Computed values

DFT-HSE06 run on NbW3Mo8 (Cmmm), (010) surface, 9.4 Å film finished: computed band gap = 0.0 eV
DFT-HSE06 run on Rh2Pt3 (I4/mmm) (remark: doubtful: it includes the strain energy of another functional's geometry) finished: energy of formation = 0.0 eV/atom
DFT-HSE06 run on SrSm2Al2O7 (I4/mmm, #139) finished: largest spin moment on one atom = 4.958 μB
WC run on K2AlF6, (10-10) thin film, around 10 Å in thickness, indices relative to the ordered structure's axes, outermost K exchanged for Cs finished: density of states within about 0.2 eV of the Fermi level = 1.551 states/eV per atom